## cubic BAs (110) with a cubic ZnS (110) overlayer
r2SCAN+rVV10 results
interface separation energy: 0.77 J/m^2
shortest film–substrate distance: 1.94 Å
interfacial dipole: -0.32 eV

## orthorhombic Y<sub>3</sub>GaO<sub>6</sub> (110) grown on orthorhombic TaVO<sub>5</sub> (100)
r2SCAN+rVV10 with HSE06 band edges results
valence-band edge of the film above that of the substrate: 0.73 eV
conduction-band edge of the film above that of the substrate: 2.67 eV

## TaN (10-10) (P-6m2) deposited on cubic MgO (100)
r2SCAN+rVV10 with HSE06 band edges results
remark: this method failed a lab check: a barrier's change between two metals on one substrate
barrier height Φ<sub>Bn</sub>: 3.71 eV
barrier height Φ<sub>Bp</sub>: 2.98 eV

## Cr (110)/HfSiO<sub>4</sub> (100)
r2SCAN+rVV10 results
equilibrium interfacial distance d<sub>0</sub>: 1.72 Å